Simulation summary

| Formula | Symmetry | System | Functional | Remark | Result |
|---|---|---|---|---|---|
| CoNiAgCu | Pmm2 | +1% strain along the [001] axis, no transverse cell relaxation | MACE-MPA-0 (machine-learned potential) | - | ΔE vs. the undeformed cell 0.849 meV atom⁻¹; uniaxial stress σ (positive in tension) 2.020 GPa |
| Mg2TaN3 | C2/c | +0.75% [010] uniaxial strain | MACE-MPA-0 (machine-learned potential) | - | ΔE vs. the undeformed cell 0.204 meV atom⁻¹; uniaxial stress σ (positive in tension) 0.718 GPa |
| CoPtCu5 | R3m | -1.2% equibiaxial strain in (0001) | SevenNet-l3i5 (machine-learned potential) | - | ΔE vs. the undeformed cell 3.826 meV atom⁻¹; average of the two in-plane principal stresses (tension taken as positive) -4.127 GPa |
| C15 NbCr2 | Fd-3m | -1% [110] uniaxial strain | SevenNet-0 (machine-learned potential) | - | ΔE vs. the undeformed cell 0.272 meV atom⁻¹; uniaxial stress σ (positive in tension) -0.624 GPa |
| Fe2CoNi | P4/mmm | -4.5% biaxial strain in the (110) plane | EAM (force field) | doubtful: it relaxed to a cell whose proportions differ from the given one's by over 8% | ΔE vs. the undeformed cell 53.53 meV atom⁻¹; average of the two in-plane principal stresses (tension taken as positive) -18.60 GPa |
| La2Y3PdPt | P-1 | +0.75% biaxial strain in the (001) plane | PET-OMat-S (machine-learned potential) | - | ΔE vs. the undeformed cell 0.771 meV atom⁻¹; average of the two in-plane principal stresses (tension taken as positive) 0.570 GPa |
| CeRhIn | P-62m | +0.75% equibiaxial strain in (0001) | PET-OMat-S (machine-learned potential) | - | ΔE vs. the undeformed cell 0.854 meV atom⁻¹; average of the two in-plane principal stresses (tension taken as positive) 0.813 GPa |
| ordered Cd0.75Zn0.25S0.5Te0.5 | R3m | -0.5% equibiaxial strain in (0001) | PET-MAD-S 1.6 (machine-learned potential) | - | ΔE vs. the undeformed cell 0.391 meV atom⁻¹; average of the two in-plane principal stresses (tension taken as positive) -0.445 GPa |
| Hf2Co6B | Fm-3m | -1.5% biaxial strain in the (001) plane | MACE-MPA-0 (machine-learned potential) | - | ΔE vs. the undeformed cell 4.750 meV atom⁻¹; average of the two in-plane principal stresses (tension taken as positive) -4.317 GPa |
| Ti7CoCu8 | Pmm2 | -3% [001] uniaxial strain | EAM (force field) | - | ΔE vs. the undeformed cell 1.188 meV atom⁻¹; uniaxial stress σ (positive in tension) -0.819 GPa |
| LiAgCrO4 | I-4 | +2.4% [001] uniaxial strain | revTPSS | - | ΔE vs. the undeformed cell 0.568 meV atom⁻¹; uniaxial stress σ (positive in tension) 0.538 GPa |
| ordered Hf0.5Ti0.5NiSi | R3m | -1.5% (0001) biaxial strain, out-of-plane dimension fixed | PBEsol | doubtful: two programs disagree under PBEsol | ΔE vs. the undeformed cell 8.993 meV atom⁻¹ |
| Ba2ZnBi2 | Ibam | +2.4% uniaxial strain along [010], other dimensions held | PBEsol | - | ΔE vs. the undeformed cell 3.771 meV atom⁻¹; uniaxial stress σ (positive in tension) 1.423 GPa |
| VW3O8 | Immm | -3.6% uniaxial strain along [001] | r2SCAN | doubtful | ΔE vs. the undeformed cell 25.17 meV atom⁻¹ |
| Hf3Zr2VN6 | P3m1 | +2% equibiaxial strain in (0001) | MACE-MPA-0 (machine-learned potential) | - | ΔE vs. the undeformed cell 14.56 meV atom⁻¹; average of the two in-plane principal stresses (tension taken as positive) 10.14 GPa |
| β-HgS | F-43m | +1.5% biaxial strain in the (001) plane, other dimensions held | Stillinger-Weber (force field) | - | ΔE vs. the undeformed cell 5.139 meV atom⁻¹; average of the two in-plane principal stresses (tension taken as positive) 2.126 GPa |
| L12 Pd3Sn | Pm-3m | -3% biaxial strain in the (001) plane | LDA | - | ΔE vs. the undeformed cell 23.13 meV atom⁻¹; average of the two in-plane principal stresses (tension taken as positive) -8.907 GPa |
| Mo3S2Se4 | Cm | +1.5% equibiaxial strain in (001) | PET-OMat-S+D3(BJ) (machine-learned potential) | - | ΔE vs. the undeformed cell 3.158 meV atom⁻¹; average of the two in-plane principal stresses (tension taken as positive) 1.711 GPa |
| Fe4PtPd | F-43m | +1% [001] uniaxial strain | PBEsol | - | ΔE vs. the undeformed cell 0.804 meV atom⁻¹; uniaxial stress σ (positive in tension) 2.122 GPa |
| SnGe2SeTe2 | Cm | +1.5% [010] uniaxial strain | PBEsol | - | ΔE vs. the undeformed cell 1.191 meV atom⁻¹; uniaxial stress σ (positive in tension) 1.009 GPa |
| ordered Si0.5Ge0.5 | P-6m2 | +0.75% equibiaxial strain in (10-10) | PBEsol | - | ΔE vs. the undeformed cell 1.373 meV atom⁻¹; average of the two in-plane principal stresses (tension taken as positive) 1.361 GPa |
| cubic perovskite strontium metasilicate | - | -1.5% equibiaxial strain in (001) | PBEsol | - | ΔE vs. the undeformed cell 5.510 meV atom⁻¹; average of the two in-plane principal stresses (tension taken as positive) -5.862 GPa |
| Ti3AlN | Pm-3m | +2.4% [001] uniaxial strain | BLYP | - | ΔE vs. the undeformed cell -0.325 meV atom⁻¹; uniaxial stress σ (positive in tension) 0.310 GPa |
| Pt2Al | Pmma | +3% (001) biaxial strain, out-of-plane dimension fixed | MEAM (force field) | - | ΔE vs. the undeformed cell 41.62 meV atom⁻¹; average of the two in-plane principal stresses (tension taken as positive) 14.10 GPa |
| V2WSiGe5 | P1 | -1.2% uniaxial strain along [010] | PET-MAD-S 1.6 (machine-learned potential) | - | ΔE vs. the undeformed cell 1.787 meV atom⁻¹; uniaxial stress σ (positive in tension) -3.425 GPa |
| ordered Hf0.5Zr0.5Se5 | Amm2 | -3.6% equibiaxial strain in (001) | optPBE-vdW | - | ΔE vs. the undeformed cell 27.44 meV atom⁻¹; average of the two in-plane principal stresses (tension taken as positive) -4.686 GPa |
| HfFe2Al | Fm-3m | -2% [110] uniaxial strain | SevenNet-0 (machine-learned potential) | - | ΔE vs. the undeformed cell 3.004 meV atom⁻¹; uniaxial stress σ (positive in tension) -3.385 GPa |
| ZnSnAsP | I212121 | +1.2% [100] uniaxial strain | PBEsol | - | ΔE vs. the undeformed cell 0.635 meV atom⁻¹; uniaxial stress σ (positive in tension) 0.776 GPa |
| Ni3AuSn2Sb | Cm | +1% equibiaxial strain in (001) | MACE-MPA-0 (machine-learned potential) | - | ΔE vs. the undeformed cell 1.338 meV atom⁻¹; average of the two in-plane principal stresses (tension taken as positive) 1.205 GPa |
| UPd2Si2 | I4/mmm | +3.6% equibiaxial strain in (001) | MACE-MPA-0 (machine-learned potential) | - | ΔE vs. the undeformed cell 17.04 meV atom⁻¹; average of the two in-plane principal stresses (tension taken as positive) 4.163 GPa |
| InS (indium monosulfide) | Pnnm | under +3% shear between [010] and [001] | MACE-MPA-0 (machine-learned potential) | - | ΔE vs. the undeformed cell 1.162 meV atom⁻¹; shearing stress (τ) 0.495 GPa |
| In2Al5As4Sb3 | R3m | -0.75% [0001] uniaxial strain | r2SCAN | - | ΔE vs. the undeformed cell 0.527 meV atom⁻¹; uniaxial stress σ (positive in tension) -0.829 GPa |